Q: What does PET-MAD-S 1.6 (machine-learned potential) give for Mg₄IrCu₃ in P4/mmm, no. 123?
A: The formation energy is -0.18 eV/atom.

Task: estimate the WC result for In₄PAs₂Sb in P4̄m2, no. 115.
Answer: formation energy -0.14 eV/atom

Q: What does GGA-PBEsol give for Hg₃STe₂ in P3m1, no. 156?
A: The formation energy is -0.13 eV/atom.

Q: What does GGA-PBEsol give for KLi₂Sb in Amm2, no. 38?
A: The formation energy is -0.51 eV/atom.